Compound & Symmetry & System & Method & Remark & Result \\
\hline
DyAgSb2 & P4/nmm & - & PBEsol & doubtful & D(E) averaged from about 0.2 eV below to about 0.2 eV above E_F 1.972 states/eV per atom \\
Sc3Hf2ZrN6(010) & No. 12 & film thickness 4.8 Å & HSEsol & - & D(E) averaged from about 0.2 eV below to about 0.2 eV above E_F 0.366 states/eV per atom \\
Ti8N3O2(110) & No. 12 & film thickness 15.1 Å & LDA & - & D(E) averaged from about 0.2 eV below to about 0.2 eV above E_F 0.763 states/eV per atom \\
Mn2ZnGa(110) & No. 225 & film thickness 8.3 Å & r2SCAN+rVV10 & - & D(E) averaged from about 0.2 eV below to about 0.2 eV above E_F 0.459 states/eV per atom; highest spin magnetic moment among all atomic sites 4.116 Bohr magnetons \\